Simulation summary

Ca2CoSi2O7 (P-421m) by DFT (r2SCAN) -> E_f -2.89 eV atom⁻¹
Ca2N (I4_1/amd) by DFT (r2SCAN) -> E_f -0.80 eV atom⁻¹
CdHfO3 (R3c) by DFT (r2SCAN) -> E_f -2.77 eV atom⁻¹
Y2NiPo6 (Amm2) by r2SCAN+rVV10 -> E_f -0.70 eV atom⁻¹